Computed values

| Compound | Symmetry | System | Method | Remark | Result |
|---|---|---|---|---|---|
| TaMoS3Se | Pmc21, #26 | freestanding sheet, thickness of 2 layers | r²SCAN+D3(BJ) | - | nearest-neighbor distance averaged over all atoms 2.442 angstrom; vertical height h between the lowest and highest atoms 9.474 angstrom; mean layer spacing 6.228 angstrom |
| CsAcS2 (11-20) surface | R-3m, #166 | t_film = 11.1 Å | hybrid DFT (HSE06) | - | nearest-neighbor distance averaged over all atoms 3.052 angstrom; slab thickness between the outermost nuclei 9.294 angstrom; minimum interatomic distance 2.841 angstrom |
| BiTe2Br4 | P-1 | sheet, 2 layers | HSE06+D3 | - | nearest-neighbor distance averaged over all atoms 2.747 angstrom; vertical height h between the lowest and highest atoms 9.959 angstrom; mean layer spacing 6.103 angstrom |
| BeCdSe2 (100) surface | Pna21, #33 | t_film = 10.1 Å | hybrid DFT (HSE06) | - | nearest-neighbor distance averaged over all atoms 2.288 angstrom; slab thickness between the outermost nuclei 8.498 angstrom; minimum interatomic distance 2.103 angstrom |
| AmCl3 (americium(III) chloride) | P63/m, #176 | (0001) surface plane, t_film = 4.1 Å | DFT (PBEsol) | - | nearest-neighbor distance averaged over all atoms 2.707 angstrom; slab thickness between the outermost nuclei 2.938 angstrom; minimum interatomic distance 2.707 angstrom |
| NiCuF6 (11-20) surface | R-3, #148 | t_film = 9.7 Å | DFT (r2SCAN) | doubtful | nearest-neighbor distance averaged over all atoms 1.793 angstrom; slab thickness between the outermost nuclei 10.22 angstrom; minimum interatomic distance 1.714 angstrom |
| ScAl2 (10-10) surface | P63/mmc, #194 | t_film = 13.8 Å | DFT (r2SCAN) | - | nearest-neighbor distance averaged over all atoms 2.771 angstrom; slab thickness between the outermost nuclei 12.67 angstrom; minimum interatomic distance 2.497 angstrom |
| Nb (niobium) | Fd-3m, #227 | (111) surface plane, t_film = 11.0 Å | DFT (r2SCAN) | - | nearest-neighbor distance averaged over all atoms 2.781 angstrom; slab thickness between the outermost nuclei 8.671 angstrom; minimum interatomic distance 2.651 angstrom |
| TaRh3 | - | (111) film, about 11 Å thick, with Co for the outermost Rh | DFT (PBEsol) | - | nearest-neighbor distance averaged over all atoms 2.577 angstrom; vertical height h between the lowest and highest atoms 8.585 angstrom; dNN between a substituted site and the rest of the film 2.527 angstrom |
| La3In2Ga (10-10) surface | P-3m1, #164 | t_film = 14.1 Å | DFT (r2SCAN) | - | nearest-neighbor distance averaged over all atoms 3.245 angstrom; slab thickness between the outermost nuclei 12.45 angstrom; minimum interatomic distance 3.158 angstrom |
| Ru2CuAl3 | - | (010) thin film, approx. thickness: 12 Å, orientation: {110} (parent cubic basis), substitution: Co for outermost Ru | DFT (PBEsol) | - | nearest-neighbor distance averaged over all atoms 2.493 angstrom; vertical height h between the lowest and highest atoms 10.51 angstrom; dNN between a substituted site and the rest of the film 2.368 angstrom |
| Mo3N2 (10-11) surface | R-3m, #166 | t_film = 7.3 Å | DFT (r2SCAN) | - | nearest-neighbor distance averaged over all atoms 2.101 angstrom; slab thickness between the outermost nuclei 5.895 angstrom; minimum interatomic distance 2.085 angstrom |
| Pb5S2Se3 | Immm | (001) surface, 10.6 Å film | hybrid DFT (HSE06) | - | nearest-neighbor distance averaged over all atoms 2.897 angstrom; slab thickness between the outermost nuclei 8.484 angstrom; minimum interatomic distance 2.826 angstrom |
| Li3Ba2TaN4 (001) surface | C2/c, #15 | t_film = 4.8 Å | hybrid DFT (HSE06) | - | nearest-neighbor distance averaged over all atoms 2.119 angstrom; slab thickness between the outermost nuclei 3.804 angstrom; minimum interatomic distance 1.934 angstrom |
| La2NiAl4Ge2 (101) surface | I4/mmm, #139 | t_film = 8.3 Å | DFT (r2SCAN) | - | nearest-neighbor distance averaged over all atoms 2.630 angstrom; slab thickness between the outermost nuclei 7.298 angstrom; minimum interatomic distance 2.350 angstrom |
| AlIn2Se3 | P1, #1 | freestanding sheet, 1 ML | HSE06+D3 | - | nearest-neighbor distance averaged over all atoms 2.492 angstrom; vertical height h between the lowest and highest atoms 5.162 angstrom; length of lattice vector a 6.784 angstrom |
| Ba2Pd6AlSb (11-20) surface | R-3m, #166 | t_film = 10.3 Å | DFT (r2SCAN) | - | nearest-neighbor distance averaged over all atoms 2.644 angstrom; minimum interatomic distance 2.445 angstrom |
| BaRhPd2Ga4 (11-20) surface | R-3m, #166 | t_film = 4.2 Å | DFT (r2SCAN) | - | nearest-neighbor distance averaged over all atoms 2.627 angstrom; slab thickness between the outermost nuclei 2.422 angstrom; minimum interatomic distance 2.499 angstrom |
| Mo2RuCu (110) surface | P4mm, #99 | t_film = 4.5 Å | DFT (r2SCAN) | - | nearest-neighbor distance averaged over all atoms 2.547 angstrom; slab thickness between the outermost nuclei 2.757 angstrom; minimum interatomic distance 2.524 angstrom |
| Ge6SiC | Cm | (010) surface, 7.5 Å film | DFT (r2SCAN) | - | nearest-neighbor distance averaged over all atoms 2.173 angstrom; slab thickness between the outermost nuclei 6.935 angstrom; minimum interatomic distance 1.821 angstrom |
| BaGaAl (11-20) surface | P-6m2, #187 | t_film = 13.3 Å | DFT (r2SCAN) | - | nearest-neighbor distance averaged over all atoms 2.850 angstrom; slab thickness between the outermost nuclei 11.40 angstrom; minimum interatomic distance 2.458 angstrom |
| AgBi2O3F (010) surface | P21/m, #11 | t_film = 7.1 Å | hybrid DFT (HSE06) | - | nearest-neighbor distance averaged over all atoms 2.098 angstrom; slab thickness between the outermost nuclei 5.451 angstrom; minimum interatomic distance 2.052 angstrom |
| SnTiNb2S8 | C2 | sheet, 1 layer | r²SCAN+D3(BJ) | doubtful: the cells may differ in a second way, such as a distortion that only some of them made, so their differences needn't come from the stated change | nearest-neighbor distance averaged over all atoms 2.446 angstrom |
| LaZnSi (110) surface | I41md, #109 | t_film = 7.5 Å | DFT (r2SCAN) | - | nearest-neighbor distance averaged over all atoms 2.645 angstrom; slab thickness between the outermost nuclei 5.968 angstrom; minimum interatomic distance 2.397 angstrom |